crystal & space group & case & functional & remark & result \\
\hline
Ba$_{2}$BrInO$_{3}$ & P4/nmm & -2% biaxial strain in the (001) plane & r2SCAN meta-GGA & - & strain along the (001) plane normal 2.549 % \\
Cu$_{3}$Sc$_{3}$Se$_{8}$Si & P$\bar{4}$ & -1.2% biaxial strain in the (001) plane & HSE06 hybrid DFT & without LO-TO splitting & highest-frequency Γ mode without LO–TO splitting 421 cm^-1 \\
BiO$_{8}$SbV$_{2}$ & P2 & - & WC & - & calculated band-gap energy 2.40 eV \\
AlCuNi$_{2}$ & P4/mmm & - & PET-OMAD-S (machine-learned potential) & - & bulk modulus K 172 GPa \\
CdHfN$_{2}$ & R$\bar{3}$m & - & DFT-LDA & - & calculated direct gap E$_{g}$,dir 2.418 eV \\
Ge$_{2}$Hf$_{6}$Ni & P$\bar{6}$2m & -0.5% uniaxial strain along [0001] & DFT (PBEsol) & without LO-TO splitting & highest-frequency Γ mode without LO–TO splitting 226 cm^-1 \\
W3Te4 & P63/m & +3% uniaxial strain along [1-100] & HSE06 hybrid DFT & - & calculated band-gap energy 0.00 eV \\
Cd$_{3}$MgSeTe$_{3}$ & R3m & - & DFT (PBEsol) & - & bulk modulus K 42 GPa \\
NTaV & P31m & - & rSCAN & doubtful: it includes the strain energy of another functional's geometry & formation energy -1.02 eV per atom \\
Ge$_{2}$Si$_{5}$Sn & Pmm2 & -1.2% biaxial strain in the (100) plane & r2SCAN meta-GGA & without LO-TO splitting & highest-frequency Γ mode without LO–TO splitting 482 cm^-1 \\
AgAu$_{2}$Zn & P4/mmm & at 6 GPa & LDA (VWN) & - & DOS near E$_{F}$ (about ±0.2 eV) 0.266 states/eV per atom; Fermi velocity averaged over the Fermi surface 10.68 10⁵ m/s \\
AuCaRbS$_{2}$ & Cmme & - & HSE06 hybrid DFT & - & crystallographic density D$_{x}$ 4.185 g/cm³; average nearest-neighbour interatomic distance 2.628 Å; cell length a 7.453 Å; b 15.01 Å; cell parameter along the c axis 5.486 Å; average Ca-site bond length (4 nearest neighbors) 2.770 Å \\
Zn2STe & P3m1 & +2.4% biaxial strain in the (11-20) plane & DFT (PBEsol) & - & ΔE vs. the undeformed cell 9.217 meV per atom; average in-plane normal stress (+ tensile, − compressive) 2.558 GPa \\
MgNa$_{2}$STe$_{2}$Zn & Cm & - & r2SCAN meta-GGA & without LO-TO splitting & highest-frequency Γ mode without LO–TO splitting 377 cm^-1 \\
MgScNO & Pmma & - & DFT (PBEsol) & - & static relative permittivity 15.1 \\
Pb2ZnO2Br2 & C2/m & - & BEEF-vdW & - & atomic volume 23.4 Å3/atom \\
AlAsGaSb & Pmm2 & -0.5% biaxial strain in the (001) plane & r2SCAN meta-GGA & - & atomic volume 25.8 Å3/atom \\
Ca2RuH6 & Fm-3m & - & r2SCAN meta-GGA & - & conduction-band effective mass 0.68 mₑ \\
Mo2TaVC2 & Cm & - & DFT (PBEsol) & - & formation energy -0.30 eV per atom \\
HfTe & I4$_{1}$md & - & r2SCAN meta-GGA & - & atomic volume 23.5 Å3/atom \\
KCN & Pmmn & +4.5% shear strain between [001] and [100] & SCAN0 & - & calculated band-gap energy 7.98 eV \\
CaCl$_{8}$Sr$_{3}$ & I4/mmm & - & HSE12s & doubtful & direction-averaged hole mass m$_{h}$ (harmonic mean) 1.007 mₑ \\
CoMo$_{4}$Nb & Cmm2 & +1.6% biaxial strain in the (001) plane & r2SCAN meta-GGA & - & atomic volume 15.3 Å3/atom \\
LiCu3TiTe4 & P-43m & - & HSE06 hybrid DFT & without LO-TO splitting & highest-frequency Γ mode without LO–TO splitting 297 cm^-1 \\